{"formula": "(2×1)-reconstructed Si(100) surface with each dimer atom capped by one F", "case": "C atom (in C6H18N3Sn; bonded to 3 H and N; one of 6 alike) of reacted Sn(NMe2)4 (split into C6H18FN3Sn (with F from the slab, with no bond to the surface) and C2H6N (on Si)), adsorbate coverage of 0.85 per nm²", "xc": "r²SCAN ΔSCF on r²SCAN+rVV10 geometries", "remark": "not checked against measurements; other products may be lower", "carbon 1s binding energy minus that of carbon bonded to 3 hydrogen atoms and one nitrogen atom in gaseous Sn(NMe2)4 [eV]": 0.49, "initial-state contribution to the C 1s core-level shift relative to C bonded to 3 H and N in gas-phase Sn(NMe2)4 [eV]": 1.40, "final-state component of the C 1s XPS shift relative to C with 3 H and N neighbors in gaseous tetrakis(dimethylamido)tin [eV]": -0.91}